Calculated properties

## B-Ta2O5 (space group C2/c), -4.5% uniaxial strain along [100], other dimensions held
MACE-MPA-0 (machine-learned potential) results
elastic strain energy: 22.98 meV atom⁻¹
uniaxial stress σ (positive in tension): -13.41 GPa